Calculated properties

[r2SCAN] C49-TiSi2–3C-SiC(100) interface: interface energy = 2.30 J/m²